Q: What does RPBE//rev-vdW-DF2 give for adsorbed SiH3 on the Ni-terminated δ-phase Ni2Si(100) slab (lattice parameters b < a < c) with a preadsorbed PF3 coverage of 2.9 nm⁻² (supercell area of 1.05 nm²) (remark: the same calculation in rev-vdW-DF2 missed its lab check on clean surfaces; the layer rearranges into a higher form than its reference, and a lower one may exist)?
A: The formation energy with SiH4(g) and H2(g) as reference states is -0.90 eV and the shift in adsorption energy vs. the clean surface (positive if weaker) is 0.40 eV.

Task: estimate the r²SCAN result for N on O's site in amorphous Ga-Zn oxide (Ga:Zn = 1:1) (at an O site originally bonded to Ga at 1.85 Å, Ga at 1.89 Å, Zn at 1.97 Å, Fermi level at the conduction band minimum, against ½N2 and ½O2) (remark: a learned potential made the glass; not checked against measurements, and a related check on crystals missed; one site in one model; includes a lasting rearrangement of the glass).
Answer: formation energy of the defect in the -1 charge state 3.27 eV

Task: estimate the r²SCAN result for Zn_Al defect near the interface between amorphous Al2O3 and the amorphous InGaZnO4 beneath it (0.4 Å into the amorphous Al2O3 from interface 2, at a site bonded to 4 O, Fermi level at the VBM of amorphous InGaZnO4, against hcp Zn and fcc Al) (remark: one site in one model; not checked against measurements).
Answer: formation energy, charge state -1 6.40 eV

Task: estimate the HISS result for interstitial O atom in the vicinity of the a-HfO2/a-In2O3 interface (1.0 Å into the amorphous In2O3 from interface 1, bonded to 1 Hf + 2 In at charge +2, bonded to 2 Hf + 2 In at charge -2, Fermi level at the VBM of amorphous In2O3, against O2 molecules) (remark: one site in one model; the defect moves or rebonds away from this site; not converged with the cell's size; not checked against measurements).
Answer: formation energy, charge state 0 0.58 eV

Task: estimate the r²SCAN result for a near-interfacial silicon vacancy in a SiO2/Si0.75Ge0.25 heterostructure ((110) orientation, Si0.75Ge0.25 strained in plane to match silicon) (0.8 Å inside Si0.75Ge0.25 measured from interface 2, 1 O + 3 Si first neighbours, Fermi energy at the top of the Si0.75Ge0.25 valence band, μ_Si referenced to Si) (remark: one site in one model; includes a wider rearrangement of the stack; not checked against measurements).
Answer: formation energy, charge state -1 2.87 eV

Task: estimate the optB88-vdW//rev-vdW-DF2 result for AlCl2 adsorbed on Al-terminated NiAl(100) (remark: the same calculation in rev-vdW-DF2 missed its lab check).
Answer: ΔEf (vs. Al(s), HCl(g), H2(g)) -3.96 eV

Task: estimate the rev-vdW-DF2 result for c-C(CH3)(O)CHCHCHCH/Rh(100) (remark: this method missed its lab check).
Answer: E_f [CH4(g)/H2O(g)/H2(g) reference] 4.55 eV

Q: What does optB88-vdW//rev-vdW-DF2 give for Ru(acac)2 adsorbed on Al/Ru-terminated RuAl(110) (acac: acetylacetonate) (remark: the same calculation in rev-vdW-DF2 missed its lab check)?
A: The formation energy referenced to solid Ru and gas-phase CH4, H2O and H2 is 8.29 eV.

Task: estimate the r²SCAN result for a vacant oxygen site near the boundary between amorphous Al2O3 and the (-201) face of β-phase Ga2O3 (3.4 Å into the amorphous Al2O3 from interface 1, at a site bonded to 3 Al, Fermi level at the VBM of β-Ga2O3, against O2 molecules) (remark: one site in one model; not checked against measurements).
Answer: formation energy, charge state +1 3.23 eV and formation energy, charge state 0 6.09 eV

Q: What does HISS give for interstitial Zn atom in the vicinity of the a-HfO2/a-InGaZn4O7 interface (0.5 Å into the amorphous HfO2 from interface 2, bonded to 5 O at charge +2, Fermi level at the VBM of amorphous InGaZn4O7, against hcp Zn) (remark: one site in one model; a hybrid's energy for a metal is a doubtful reference; not checked against measurements)?
A: The formation energy, charge state +2 is -7.11 eV.

Q: What does HSE06 give for an O vacancy near the interface of HfO2/SiO2 on Si(001) (model 2) (2.4 Å into the amorphous SiO2 from interface 3, the second interface of SiO2 with HfO2, at a site bonded to 2 Si, Fermi level at the VBM of Si, against O2 molecules) (remark: one site in one model; not checked against measurements)?
A: The formation energy, charge state +2 is 6.81 eV and the formation energy, charge state 0 is 5.75 eV.

Task: estimate the HSE06 result for F at an interstitial site in a-InGaZnO4 (mean over 3 sites with 3 Zn around the defect's anion, Fermi level at the conduction band minimum, against ½F2) (remark: a learned potential made the glass; not checked against measurements).
Answer: formation energy of the defect in the -1 charge state -3.17 eV

Task: estimate the DD-PBE0 result for an O vacancy in amorphous In2O3 (in cells of 150 atoms) (averaged over sites, EF = CBM, ½O2 reference) (remark: a learned potential made the glass; not checked against measurements).
Answer: formation energy of the defect in the +2 charge state 1.80 eV

Q: What does rev-vdW-DF2 give for CNH2(ads) on Pt(111) (remark: this method missed its lab check)?
A: The E_f [CH4(g)/NH3(g)/H2(g) reference] is 0.53 eV.

Task: estimate the r²SCAN result for F interstitial in amorphous In-Ga-Zn-O (In:Ga:Zn = 2:2:1) (site where it relaxes to a fluoride ion in the -1 charge state, d(F–In) = 2.19, 2.23, 2.46 Å, EF = EC, μ_F = ½E(F2)) (remark: a learned potential made the glass; not checked against measurements; one site in one model).
Answer: formation energy of the defect in the -1 charge state -3.19 eV

Task: estimate the r2SCAN+rVV10 result for an O vacancy near the interface of amorphous HfO2 on monolayer WSe2 (2.0 Å into the amorphous HfO2 from interface 1, at a site bonded to 3 Hf, Fermi level at the VBM of monolayer WSe2, against O2 molecules) (remark: one site in one model; the defect moves or rebonds away from this site; includes a wider rearrangement of the stack; a lower structure may be missing; not checked against measurements).
Answer: formation energy, charge state +2 3.83 eV

Q: What does r²SCAN give for near-interface O vacancy in Al2O3/In0.5Ga0.5As(110) (0.8 Å into the amorphous Al2O3 from interface 2, the lower (110) face of In0.5Ga0.5As against Al2O3, at a site bonded to 2 Al + 1 Ga, Fermi level at the VBM of In0.5Ga0.5As, against O2 molecules) (remark: one site in one model; includes a wider rearrangement of the stack; not checked against measurements)?
A: The formation energy, charge state 0 is 6.02 eV and the formation energy, charge state -1 is 6.46 eV.

Q: What does HSE06 give for O interstitial in an amorphous In-Zn mixed oxide (In:Zn = 5:1 by moles of metal) (site hosting a peroxo group at defect charge 0, each O bound to two In (2.12, 2.19 Å for one and 2.18, 2.42 Å for the other), Fermi level at the bottom of the conduction band, with respect to 1/2 O2) (remark: a learned potential made the glass; not checked against measurements, and a related check on crystals missed; one site in one model)?
A: The formation energy of the defect in the -2 charge state is 0.13 eV.

Q: What does optB88-vdW//rev-vdW-DF2 give for CH2CHC adsorbed on Al-terminated D023-ZrAl3(110) (remark: the same calculation in rev-vdW-DF2 missed its lab check)?
A: The formation energy with CH4(g) and H2(g) as reference states is 3.10 eV.

Q: What does HSE06 give for a Ge monovacancy near the interface between GeO2 and Ge(001) (in Ge, d = 8.4 Å from interface 2, site CN = 4 (Ge), EF − EV(Ge) = 0, referenced to Ge) (remark: one site in one model; not checked against measurements)?
A: The formation energy, charge state 0 is 3.15 eV and the formation energy, charge state -4 is 4.89 eV.

Q: What does r²SCAN give for an O vacancy near the interface of ZrO2/SiO2 on Si(001) (1.8 Å into the amorphous ZrO2 from interface 3, the second interface of SiO2 with ZrO2, at a site bonded to 3 Zr, Fermi level at the VBM of Si, against O2 molecules) (remark: one site in one model; not checked against measurements)?
A: The formation energy, charge state +1 is 5.69 eV and the formation energy, charge state 0 is 6.71 eV.

Task: estimate the r2SCAN+rVV10//rev-vdW-DF2 result for CH2CHCH* on Al/Ir-terminated IrAl(110) precovered with 5.9 AlCl/nm² (supercell area of 1.02 nm²) (remark: the same calculation in rev-vdW-DF2 missed its lab check on clean surfaces; the layer rearranges into a higher form than its reference, and a lower one may exist).
Answer: formation energy with CH4(g) and H2(g) as reference states 4.21 eV and shift in adsorption energy vs. the clean surface (positive if weaker) 1.16 eV

Task: estimate the RPBE//rev-vdW-DF2 result for SiH3SiH2/CoSi2(111) (Si-terminated) with 3.4 EtCp/nm² preadsorbed (supercell area of 1.49 nm²) (remark: the same calculation in rev-vdW-DF2 missed its lab check on clean surfaces; the layer has a lower arrangement that the search missed).
Answer: formation energy with SiH4(g) and H2(g) as reference states 0.56 eV

Q: What does rev-vdW-DF2 give for CH3CHI adsorbed on Mo(110) already carrying 2.9 (CH3)3CN adsorbates per square nanometre (supercell area of 1.75 nm²) (remark: this method missed its lab check on clean surfaces)?
A: The E_f [CH4(g)/HI(g)/H2(g) reference] is 2.44 eV.

Task: estimate the r²SCAN result for N_O defect near the interface between amorphous SiO2 and the amorphous InGaZnO4 beneath it (0.8 Å into the amorphous InGaZnO4 from interface 1, at a site bonded to 1 Ga + 1 In + 1 Si, Fermi level at the VBM of amorphous InGaZnO4, against N2 molecules and O2 molecules) (remark: one site in one model; includes a wider rearrangement of the stack; not converged with the cell's size; not checked against measurements).
Answer: formation energy, charge state +3 1.22 eV and formation energy, charge state +2 2.81 eV

Q: What does HSE06 give for a vacancy on the Si site near the interface of SiO2 on the polar faces of 4H-polytype SiC, model 4 (1.3 Å into the 4H-SiC from interface 2, the C face, (000-1), of 4H-SiC against SiO2, at a site bonded to 4 C, Fermi level at the VBM of 4H-SiC, against Si) (remark: one site in one model; the defect moves or rebonds away from this site; includes a wider rearrangement of the stack; not converged with the cell's size; not checked against measurements)?
A: The formation energy, charge state +1 is 1.45 eV.

Task: estimate the rev-vdW-DF2 result for SiH3 on Si-terminated tetragonal MoSi2(112) with 2.4 (CH3)3CN nm⁻² preadsorbed (supercell area of 1.65 nm²) (remark: this method missed its lab check on clean surfaces).
Answer: formation energy with SiH4(g) and H2(g) as reference states -0.46 eV

Q: What does r2SCAN+rVV10//rev-vdW-DF2 give for AlH(CH3)* on Al/Sc-terminated Al3Sc(111) precovered with 4.3 N(CH3)2/nm² (supercell area of 1.16 nm²) (remark: the same calculation in rev-vdW-DF2 missed its lab check on clean surfaces; the layer rearranges into a higher form than its reference, and a lower one may exist)?
A: The reaction energy for formation from Al(s) and CH4(g) is -0.42 eV.

Task: estimate the RPBE//rev-vdW-DF2 result for CHCH2CO(ads) on Ir(100) (remark: the same calculation in rev-vdW-DF2 missed its lab check).
Answer: E_f [CH4(g)/H2O(g)/H2(g) reference] 3.74 eV

Q: What does DD-PBE0 give for Cl interstitial in an amorphous Ga-Zn mixed oxide (Ga:Zn = 1:2 by moles of metal) (where the charge -1 state is a chloride ion with Cl bound to one Zn at 2.30 Å and another at 2.38 Å, Fermi energy at the conduction band edge, relative to half a Cl2 molecule) (remark: a learned potential made the glass; not checked against measurements; one site in one model; may include the glass's own relaxation; includes a lasting rearrangement of the glass)?
A: The formation energy of the defect in the -1 charge state is -2.30 eV.

Task: estimate the RPBE//rev-vdW-DF2 result for CHCHCHCC/Ni2Al3(10-11) (Al-terminated) (remark: the same calculation in rev-vdW-DF2 missed its lab check).
Answer: formation energy with CH4(g) and H2(g) as reference states 6.81 eV

Task: estimate the rev-vdW-DF2 result for SiFI2/Mo5Si3(110) (Si-terminated) (remark: this method missed its lab check).
Answer: formation energy ΔEf with respect to gaseous HF, SiH4, HI and H2 -4.09 eV